ZnMgO2 (P3m1), under biaxial strain of -1.5% in the (0001) plane | PET-MAD-S 1.6 (machine-learned potential) | strain energy 4.142 meV atom⁻¹ | average in-plane stress (tensile positive) -3.911 GPa
Zn3MgS4 (Pm), ε_[010] = +1.2%, uniaxial | PBEsol | maximum distance from S to its first-shell neighbors 2.443 Å | average lateral strain -0.367 %